First-principles data

With GGA-PBEsol, we obtain for Al2CoRu in P4/mmm, no. 123 (-2.4% biaxial strain in the (001) plane) a density of states within about 0.2 eV of the Fermi level of 0.517 states/eV per atom, a mean Fermi velocity of 4.221 10⁵ m/s, an energy relative to the unstrained cell of 15.89 meV/atom and a mean in-plane stress, positive in tension of -8.485 GPa. With SevenNet-l3i5 (machine-learned potential), we obtain for ε-FeSi in P2_13, no. 198 (+1.6% biaxial strain in the (001) plane) a volume of 11 Å³/atom. With GGA-PBE, we obtain for PbSiGe2 in P1, no. 1 (P1 order with 58% unlike pairs) an energy of formation of 0.2 eV/atom. Calculations on NiTiSi2 in P4/mmm, no. 123 (+3% biaxial strain in the (001) plane) with GGA-PBEsol yield a density of states within about 0.2 eV of the Fermi level of 0.464 states/eV per atom, an energy relative to the unstrained cell of 16.95 meV/atom and a mean in-plane stress, positive in tension of 7.420 GPa.